Q: What does r2SCAN meta-GGA give for an O atom (bonded to 1 In, 1 Ga and 1 Zn; 3.53 Å from the defect) at an O vacancy holding one H (charge -1; as H on metal; the missing O was bonded to 1 In, 1 Ga and 1 Zn; nearest metals In at 2.2 Å, In at 2.6 Å, Ga at 3.3 Å, Zn at 3.6 Å and Ga at 3.8 Å) in amorphous 2:1:1 indium-gallium-zinc oxide (remark: not checked against measurements; a learned potential made the glass; it may ionize in a larger cell; metals trap two of the electrons, and in HSE06 such forms are almost never as stable as charge +1; includes a lasting rearrangement of the glass; without the cell's charged background, about 0.2 eV higher per unit of positive charge; with the core hole its sign may differ)?
A: The O 1s binding energy shift in the initial-state approximation, relative to the O mean in the pristine film is -0.32 eV and the change in the atom's initial-state O 1s binding energy on introducing the defect is -0.04 eV.

Q: What does r2SCAN meta-GGA give for an O atom (bonded to 1 In, 1 Ga and 2 Zn; 2.50 Å from the defect) at an O vacancy holding one H (charge +1; as H on metal; the missing O was bonded to 3 In and 1 Zn; nearest metals Zn at 2.1 Å, In at 2.1 Å, In at 2.6 Å, In at 2.8 Å and Ga at 3.0 Å) in InGaZnO₄ with an amorphous structure (remark: not checked against measurements; a learned potential made the glass; the structure isn't a minimum in HSE06; without the cell's charged background, about 0.2 eV higher per unit of positive charge; with the core hole its sign may differ)?
A: The O 1s binding energy shift in the initial-state approximation, relative to the O mean in the pristine film is 0.12 eV and the change in the atom's initial-state O 1s binding energy on introducing the defect is 0.03 eV.

Q: What does r2SCAN meta-GGA give for an O atom (bonded to 2 Ga and 1 Zn; 3.74 Å from the defect) at an O vacancy holding one H (charge +1; as H on metal; the missing O was bonded to 3 Ga; nearest metals Ga at 1.8 Å, Ga at 2.0 Å, Ga at 2.3 Å, Ga at 3.3 Å and Zn at 3.4 Å) in amorphous oxide of Ga and Zn in the atomic ratio 2:1 (remark: not checked against measurements; a learned potential made the glass; without the cell's charged background, about 0.2 eV higher per unit of positive charge; with the core hole its sign may differ)?
A: The O 1s binding energy shift in the initial-state approximation, relative to the O mean in the pristine film is -0.41 eV and the change in the atom's initial-state O 1s binding energy on introducing the defect is 0.01 eV.

Q: What does r2SCAN meta-GGA give for an O atom (bonded to 1 In, 1 Ga and 1 Zn; 3.01 Å from the defect) at an O vacancy holding one H (charge -1; as H on metal; the missing O was bonded to 2 Ga and 1 Zn; nearest metals In at 1.8 Å, Zn at 2.1 Å, Ga at 2.7 Å, In at 3.0 Å and Ga at 3.1 Å) in amorphous 1:1:2 indium-gallium-zinc oxide (remark: not checked against measurements; a learned potential made the glass; it may ionize in a larger cell; metals trap two of the electrons, and in HSE06 such forms are almost never as stable as charge +1; without the cell's charged background, about 0.2 eV higher per unit of positive charge; with the core hole its sign may differ)?
A: The O 1s binding energy shift in the initial-state approximation, relative to the O mean in the pristine film is -0.48 eV and the change in the atom's initial-state O 1s binding energy on introducing the defect is -0.18 eV.